With harmonic transition-state theory on optB88-vdW//rev-vdW-DF2, we obtain for the reaction HI* → H* + I* on Ru(0001) precovered with 5.9 I per nm² (1.02 nm² cell) (remark: the same calculation in rev-vdW-DF2 missed its lab check on clean surfaces' barriers; the saddle is mainly another motion than the bond's breaking) a log10 of the forward rate constant in s⁻¹ (200 °C) of 11.2, a log10 of the forward rate constant in s⁻¹ (300 °C) of 11.6, a log10 of the forward rate constant in s⁻¹ (400 °C) of 11.8 and a log10 of the backward rate constant in s⁻¹ (300 °C, per site at unit coverages) of 2.4.

Calculations on a substitutional Sb impurity at the Si site (Sb_{Si}) in alpha-quartz SiO2 (P3_221) (charge 0, spin 1/2, about C1 symmetry, nucleus: O with 1 Si at 1.62 Å and 1 Sb at 1.97 Å, 1.97 Å from the atom with the most spin) with DFT-HSE06 yield an isotropic ¹⁷O hyperfine coupling a of -99.7 MHz, an axial ¹⁷O hyperfine coupling b (A∥ = a + 2b) of -40.9 MHz, a quadrupole coupling eQVzz/h of ¹⁷O of -5.02 MHz, a field-gradient asymmetry η of 0.87, a net spin on the atom (in its Voronoi cell) of 0.234 electrons and a net s spin on the atom (in its PAW sphere) of 0.013 electrons.

With r2SCAN with semicore states, we obtain for a Zn atom (bonded to 4 O at 1.95 to 2.13 Å) in amorphous In-Ga-Zn-O (In:Ga:Zn = 1:3:6) (defect-free quenched configuration #4) (remark: such values missed their lab check; a learned potential made the glass) a quadrupole coupling C_Q of ⁶⁷Zn of -23.2 MHz.

With PBEsol + Landauer transport, we obtain for nitrogen as an impurity at the asymmetrical 52.2° (3 -4 0)//(2 -11 10) boundary (Σ = 75) in b.c.c. tungsten (lowest-energy decoration found, 2.66 solute atoms per nm²) (remark: the same calculation in r2SCAN missed its lab check on pure metals' clean boundaries) a specific resistance added to the clean boundary's of 0.12 fΩ m², a specific resistance of 1.60 fΩ m², a mean electron reflection probability (incident from the (3 -4 0) grain) of 58.6 %, a mean electron reflection probability (incident from the (2 -11 10) grain) of 59.1 % and a Landauer conductance per area of 0.3676 ×10¹⁵ S/m².